Calculated properties

[DFT (PBEsol)] FrScO₂ (P6₃/mmc, no. 194): K0 = 101 GPa